the gas-phase reaction AlMe2(NiPr2) → AlHMe2 + iPrN=CMe2 was studied in CCSD(T)//PBE0-D3(BJ) (remark: not checked against measurements; the saddle lies below the separated products), where its activation enthalpy at 298 K (one step) equals 134.3 kJ/mol.
Within rev-vdW-DF2//PBE0-D3(BJ), the gas-phase reaction PtO2 → Pt + O2 (remark: the same calculation in ωB97M-V missed its lab check on main-group barriers) is found to have an activation enthalpy at 298 K (one step) of 398.7 kJ/mol.
the gas-phase reaction SiH3CH3 → CH4 + SiH2 was studied in ωB97M-V//PBE0-D3(BJ) (remark: this method missed its lab check on main-group barriers), where its activation enthalpy at 298 K (one step) equals 301.2 kJ/mol.
Within r2SCAN-D4//ωB97X-D3(BJ), the gas-phase reaction Mo(CO)5 + C6H5OH → MoH(OC6H5)(CO)5 (second reactant: a molecular model of a phenolic hydroxyl; surface modeled: an oxidised carbon mask, or a resist) (remark: not checked against measurements) is found to have an activation enthalpy at 298 K (from separated reactants, singlet path) of 75.3 kJ/mol.
Within r2SCAN-D4//ωB97X-D3(BJ), the gas-phase abstraction Ir(EtCp)(chd) + H → Ir(cyclo[CH2CHCHCHCHCH])(EtCp) + H2 (chd: 1,3-cyclohexadiene) (remark: the same calculation in ωB97M-V missed its lab check on activation energies) is found to have an activation enthalpy at 298 K (from separated reactants, doublet path) of -14.7 kJ/mol.
Within r2SCAN-D4//PBE0-D3(BJ), the gas-phase reaction SiH2I2 → SiI2 + H2 (remark: the same calculation in ωB97M-V missed its lab check) is found to have an activation enthalpy at 298 K (one step) of 247.0 kJ/mol.
MoO$_{2}$Cl$_{2}$ + SiH$_{2}$Cl$_{2}$ → MoH(O)$_{2}$Cl + SiHCl$_{3}$ (gas-phase ligand exchange) was studied in CCSD(T)//ωB97X-D3(BJ) (remark: not checked against measurements; its basis overbinds saddles with such heavy atoms, so the barrier is probably too low), where its activation enthalpy at 298 K (from separated reactants, singlet path) equals 99.6 kJ/mol.
the gas-phase conversion of SiH$_{3}$N(CH$_{3}$)$_{2}$ to CH$_{3}$N(CH$_{3}$)SiH$_{2}$SiH$_{3}$ via silylation by Si$_{2}$H$_{6}$ with release of SiH$_{4}$ was studied in CCSD(T)//ωB97X-D3(BJ) (remark: not checked against measurements), where its activation enthalpy at 298 K (from separated reactants, singlet path) equals 230.8 kJ/mol.
Within ωB97M(2)//PBE0-D3(BJ), the gas-phase reaction P(OiPr)3 + NH3 → P(NH2)(OiPr)2 + iPrOH (remark: not checked against measurements; the barrier from the reactants' complex may be much higher) is found to have an activation enthalpy at 298 K (one step, from separated reactants) of 213.7 kJ/mol.
Within PW6B95-D3(BJ)//ωB97X-D3(BJ), the gas-phase silylation Mo(CH2CHCH2)Cp(CO)2 + SiH4 → Mo(CH2CHCH2)(SiH3)(CO)2 + CpH (remark: not checked against measurements; the saddle lies below the separated products) is found to have an activation enthalpy at 298 K (from separated reactants, singlet path) of 226.5 kJ/mol.
Within ωB97M-V//PBE0-D3(BJ), the gas-phase reaction Ge(OEt)4 + H2S → Ge(OEt)3(SH) + EtOH (remark: not checked against measurements; the barrier from the reactants' complex may be much higher) is found to have an activation enthalpy at 298 K (one step, from separated reactants) of 73.8 kJ/mol, a Gibbs energy of activation at 298 K and 1 bar (one step, from separated reactants) of 122 kJ/mol, a Gibbs energy of activation at 500 K and 1 bar (one step, from separated reactants) of 155 kJ/mol and a Gibbs energy of activation at 700 K and 1 bar (one step, from separated reactants) of 187 kJ/mol.
the gas-phase reaction SnCl3(NiPr2) → SnHCl3 + iPrN=CMe2 was studied in CCSD(T)//PBE0-D3(BJ) (remark: not checked against measurements), where its activation enthalpy at 298 K (one step) equals 211.8 kJ/mol.
the gas-phase reaction Si(CH3)3(OCH3) + Si(OH)(NH2)3 → Si(CH3)3(OSi(NH2)3) + CH3OH (second reactant: a molecular model of a silanol on nitride; surface modeled: silicon nitride) was studied in PW6B95-D3(BJ)//ωB97X-D3(BJ) (remark: not checked against measurements), where its activation enthalpy at 298 K (from separated reactants, singlet path) equals 105.2 kJ/mol.
Within CCSD(T)//PBE0-D3(BJ), the gas-phase reaction SbH2(OiPr) → SbH2(OH) + propene (remark: not checked against measurements) is found to have an activation enthalpy at 298 K (one step) of 251.4 kJ/mol.
Within ωB97M-V//ωB97X-D3(BJ), the gas-phase formation of Al(SiHCl2)Cl2 and HCl from AlCl3 and SiH2Cl2 by silylation (remark: not checked against measurements) is found to have an activation enthalpy at 298 K (from separated reactants, singlet path) of 174.0 kJ/mol.
Within PBE0-D3(BJ), the gas-phase reaction Al(EtCp)Cl2 → Al(CH3)Cl2 + cyclo[C(CH2)CHCHCHCH] (remark: the same calculation in ωB97M-V missed its lab check on main-group barriers; a bond opens before this saddle, over an unknown barrier) is found to have an activation enthalpy at 298 K (one step) of 207.3 kJ/mol and an activation entropy at 298 K and 1 bar (one step) of -3 J/(mol K).